formula & space group & case & method & remark & result \\
\hline
N on O's site in a stack of amorphous Al2O3 between Ru(0001) electrodes & - & 1.4 Å from the outermost electrode layer at interface 1, site with 2 Al + 1 Ru nearest neighbours, areal density 10.5×10¹³ cm⁻² & LAK & one site in one model; the defect moves or rebonds away from this site; only its sign was checked against measurements & change in electron barrier height, ΔΦ_B,n (positive = higher EWF) -0.20 eV \\
isolated neutral Be–Cu atom pair & - & classical trajectories on the repulsive branch of the lowest potential curve found, at the stated c.m. energy & scalar-relativistic MP2 & not checked against measurements & diffusion cross section at 100 eV 1.70 Å²; diffusion cross section at 300 eV 0.919 Å²; diffusion cross section at 1000 eV 0.385 Å²; diffusion cross section at 3000 eV 0.153 Å² \\
the gas-phase dissociative ionization e⁻ + ZrF4(PH3) → ZrF3(PH3) + F⁺ + 2 e⁻ & - & - & B2GP-PLYP-D3(BJ)//ωB97X-D3(BJ) & not checked against measurements & thermochemical reaction threshold ΔE(0 K) 24.09 eV \\
amorphous HfO2 with 6.7 OH per nm² & - & inhibitor layer of imidazole (bound by imidazole + OH* → C3H3N2* + H2O), 1.19 nm² cell, 0.8 molecules per nm² & r²SCAN+rVV10 & one patch of a glass that a learned potential made & fractional surface coverage by the molecules' van der Waals spheres 0.19; largest pinhole diameter 9.8 Å; ⟨z_top⟩ of the adsorbed molecules relative to the surface 2.3 Å \\
ion-pair production in the gas phase (e + FeOF2 → FeOF⁺ + F⁻ + e) & - & - & r²SCAN-D4//ωB97X-D3(BJ) & not checked against measurements; a ground state's spin is unsure & thermochemical reaction threshold ΔE(0 K) 11.09 eV \\
amorphous In-Ga-Zn oxide (In:Ga:Zn = 5:1:3) & - & O atom (bonded to 1 In and 3 Zn at 1.94 to 2.23 Å), defect-free, quenched sample 2 & HSE06 on r²SCAN geometries & such values missed their lab check; a learned potential made the glass & ¹⁷O quadrupole coupling constant (C_Q) 3.60 MHz \\
(001)-oriented polar orthorhombic Hf0.5Zr0.5O2 (space group Pca2_1) between short-circuited (110)-oriented molybdenum electrodes & - & 8 cation planes thick, ordered alloy, bcc Mo strained to fit the film, abrupt single-domain model, polarization counted from cubic fluorite, with 1/6 O removed for each outermost cation at its top interface & TASK on r²SCAN+rVV10 geometries & not checked against measurements & ferroelectric modulation of the two-interface mean electron barrier (P↑ minus P↓) 0.03 eV \\
B at the Mo(110)/TiN(111) coincidence interface with Ti-terminated TiN & - & Γ = 1/0.98 atoms/nm², 14:13 interface supercell, twisted by 0.8°, TiN lattice strained 0.2% and -2.7% & DFT (r2SCAN) & not checked against measurements; an idealized interface, with no sites tried inside the TiN & free surface segregation energy, bulk Mo interstitial site → TiN fracture surface (negative when surface-bound) -1.08 eV \\
MgO (magnesia) & - & boron-for-magnesium substitution, 1×10²⁰ cm⁻³ defects in the +1 charge state, B displaced from the lattice site on relaxation, without phonon–carrier scattering & PBEsol (partly with r²SCAN force constants) + T-matrix and Boltzmann transport & the same calculation in r2SCAN missed its lab check on dopants that give free carriers; the defect's scattering is probably a little low & phonon thermal conductivity at 300 K with mean free paths limited to 20 nm by boundary scattering 15.7 W m-1 K-1; phonon thermal conductivity at 300 K with mean free paths limited to 100 nm by boundary scattering 24.1 W m-1 K-1; phonon thermal conductivity at 300 K with mean free paths limited to 1000 nm by boundary scattering 32.4 W m-1 K-1 \\
4H-SiC(0001), with one OH on each top Si atom, after replacing 6.1 OH per nm² by Cl & - & reaction OH(surface) + HCl(g) → Cl(surface) + H2O(g), 0.98 nm² cell & r²SCAN+rVV10 & this method missed its lab check on metals; on the hexagonally stacked one of this polytype's two terraces; the starting surface has a lower form & mean differential reaction energy over the range from zero to this coverage 0.48 eV; interval-averaged reaction energy (coverage from 3.1/nm² to the current coverage) 0.54 eV \\
CH3C(CH2)CH3 transfer from adsorbed Ta(CH3C(CH2)CH3)Cl4 to the Al-terminated Al3Ta(110) surface to leave adsorbed TaCl4 & - & - & harmonic transition-state theory on optB88-vdW//rev-vdW-DF2 & the same calculation in rev-vdW-DF2 missed its lab check on barriers & log10(k_1/s⁻¹), forward step, T = 200 °C 8.3; log10(k_1/s⁻¹), forward step, T = 300 °C 9.0; log10(k_1/s⁻¹), forward step, T = 400 °C 9.5 \\
oxygen interstitial (O_i) in low-density amorphous InGaZnO4, density 5.24 g/cc & - & charge -1, with O bonded to Zn at 2.03 Å, Ga at 2.08 Å, In at 2.15 Å & DFT (r2SCAN) & a learned potential made the glass & Bader effective charge of that O -0.97 e \\
gas-phase dissociative electron attachment e⁻ + HfMeF3 → HfF3 + CH3⁻ & - & - & B2GP-PLYP-D3(BJ)//ωB97X-D3(BJ) & not checked against measurements & thermochemical reaction threshold ΔE(0 K) 3.45 eV \\
one Ni atom on suspended single-layer 1T-PtSe2 with a closest-spaced pair of V_Se, one per face & - & - & HSE06+rVV10 on r²SCAN+rVV10 geometries & not checked against measurements & cross-layer diffusion barrier starting at the landing site 0.96 eV \\
Si at the bcc Mo Σ13 (510)[001] symmetric tilt boundary & - & 1 solute atom per 0.76 nm² & DFT-PBEsol & the same calculation in r2SCAN missed its lab check & solute binding energy at the most stable site relative to a substitutional site in bulk Mo, negative if bound -0.88 eV \\
quartz (silicon dioxide) & #154 & lithium interstitial neighboring a tin-for-silicon substitution, charge +1, atom: O with 1 Si at 1.63 Å, 1 Li at 1.96 Å and 1 Sn at 1.96 Å, 2.0 Å from the defect & PBEsol ΔSCF on r²SCAN geometries & such values missed their lab check & O 1s core-level shift relative to the perfect crystal 0.74 eV \\